Formula & Symmetry & System & Functional & Remark & Result \\
\hline
Cs$_{2}$SnBr$_{2}$Cl$_{4}$ & I4/mmm & Te$_{\mathrm{Br}}$, sublattice concentration 1/8 & DFT-r2SCAN & - & net spin moment of the cell 1 μB; largest spin moment on one atom 0.442 μB \\
β-K2SO4-type Ba$_{2}$SiO$_{4}$ & - & Sb$_{\mathrm{Si}}$, sublattice concentration 1/4 & r²SCAN+D4 & - & net spin moment of the cell 1 μB; largest spin moment on one atom 0.228 μB \\
layered LiNbO$_{2}$ & - & As$_{\mathrm{Li}}$, sublattice concentration 1/8 & r²SCAN+D3(BJ) & - & net spin moment of the cell 2 μB; largest spin moment on one atom 0.778 μB \\
W3MoS4Se2Te2 & P3m1 & neutral Mo-on-Se antisite (site 2 of 2), 36-atom cell & DFT-r2SCAN & doubtful: the moment doesn't fit the electron count, so bands are partly filled on this k-mesh & net spin moment of the cell 1.695 μB; largest spin moment on one atom 1.522 μB \\
ordered LaTa$_{0.5}$Nb$_{0.5}$O$_{4}$ & C2 & As$_{\mathrm{O}}$ (site 1 of 4), sublattice concentration 1/16 & SCAN & - & net spin moment of the cell 1 μB; largest spin moment on one atom 0.364 μB \\
In$_{5}$AlN$_{5}$As & P3m1 & Zn$_{\mathrm{Al}}$, sublattice concentration 1/4 & DFT-PBEsol & doubtful & net spin moment of the cell 0.416 μB; largest spin moment on one atom 0.020 μB \\
ordered NbW$_{0.5}$Mo$_{0.5}$Se$_{4}$ & P3m1 & substitutional vanadium on the Nb site (site 1 of 2), sublattice concentration 1/8 & rVV10 & doubtful: two programs disagree under rVV10 & net spin moment of the cell 4.154 μB \\
ordered ZnS$_{0.375}$Se$_{0.5}$Te$_{0.125}$ & Pm & Sb$_{\mathrm{S}}$ (site 1 of 3), sublattice concentration 1/6 & HLE16 & doubtful: the moment doesn't fit the electron count, so bands are partly filled on this k-mesh & net spin moment of the cell 0.775 μB; largest spin moment on one atom 0.236 μB \\
β-Sr$_{2}$SiO$_{4}$ & - & H$_{\mathrm{O}}$ (site 3 of 4), sublattice concentration 1/16 & AM05 & - & net spin moment of the cell 1 μB; largest spin moment on one atom 0.313 μB \\
KNiAu$_{3}$C$_{6}$N$_{6}$ & P312 & V$_{\mathrm{C}}^{0}$, 34-atom supercell & DFT-r2SCAN & - & net spin moment of the cell 6 μB; largest spin moment on one atom 1.743 μB \\
K$_{2}$LiAlH$_{6}$ & Fm$\bar{3}$m & Co$_{\mathrm{Li}}$, sublattice concentration 1/4 & DFT-r2SCAN & - & net spin moment of the cell 2 μB; largest spin moment on one atom 1.817 μB \\
Cd3ZnS3Te & P3m1 & Au substituting for Zn, 1 in 4 & DFT-r2SCAN & doubtful: the moment doesn't fit the electron count, so bands are partly filled on this k-mesh & net spin moment of the cell 0.555 μB; largest spin moment on one atom 0.105 μB \\
Ti$_{4}$MnIr & P4/mmm & Ag$_{\mathrm{Ir}}$, sublattice concentration 1/4 & DFT-PBEsol & doubtful & net spin moment of the cell 0.000 μB \\
Sr$_{5}$Sn$_{3}$ & Fmmm & Sb$_{\mathrm{Sn}}$ (8-fold site), sublattice concentration 1/12 & r²SCAN+D3(BJ) & doubtful: the moment doesn't fit the electron count, so bands are partly filled on this k-mesh & net spin moment of the cell 0.750 μB; largest spin moment on one atom 0.109 μB \\
SiO$_{2}$ & P$\bar{1}$ & Be$_{\mathrm{Si}}$ (site 1 of 2), sublattice concentration 1/12 & MS0 & - & net spin moment of the cell 2 μB; largest spin moment on one atom 0.406 μB \\
TiBr$_{2}$ & - & substitutional vanadium on the Ti site in a sheet, V doping level: 12.5% & DFT-PBEsol & - & net spin moment of the cell 0.973 μB; largest spin moment on one atom 0.422 μB \\